Calculated properties

Formula & Case & Method & Remark & d(Mo_mol···O_inh), shortest [angstrom] & Mo height of the precursor above the pristine layer's top heavy atom [angstrom] & net QTAIM (Bader) charge of the adsorbed species [e] \\
\hline
a-SiO$_{2}$ (4.1 OH/nm²) & MoO2Cl2 adsorbed on a full inhibitor layer of HCOOH (bound by HCOOH + OH* → CHO2* + H2O; 4.1 per nm²), less one molecule per cell,, in-plane cell area 1.45 nm² & r²SCAN+rVV10 & one patch of a glass that a learned potential made; the slab has a lower form & 2.55 & -0.3 & -0.04 \\